First-principles data

Calculations on tetragonal AlNdSrO$_4$ (space group #107) with HSE06 yield an E$_f$ of -3.23 eV/atom. Calculations on a (0 0 1)-oriented monoclinic Be$_2$GeSiN$_4$ surface (space group #7) with r²SCAN yield a γ$_{surf}$ of 2.34 J/m2.